At the DFT-r2SCAN level, a single gallium impurity atom in GeSc in Cmcm (remark: it replaces Ge; with a chemical potential of -0.61 eV for the replaced atom) shows a heat of solution ΔH$_{sol}$ from the pure element of -0.40 eV.

According to r2SCAN+U+rVV10, the (10-1) surface of C6H12CaMnO12 in C2/c (ending in H (out of 3 H) over 2 H (out of 3 H) and C) has a surface relaxation Δz of the outer H atoms (relative to the slab center, outward positive) of -0.11 angstrom.

According to r2SCAN+rVV10 with HSE06 band edges, substitutional Al on the Si site in Ag$_2$CaSe$_4$Si in I222 (remark: Its formation energy is below zero at every Fermi level, so either the crystal takes up this defect in bulk, or a competing phase that would limit it isn't listed) has a transition level ε(0/-) measured from the VBM of 0.02 eV and a transition level ε(0/-) measured down from the CBM of 0.78 eV.

According to DFT-r2SCAN, the complex formed by substitutional Zn on the In site and substitutional Ga on the In site in bixbyite In$_2$O$_3$ has a transition level ε(0/-) measured from the VBM of 0.53 eV.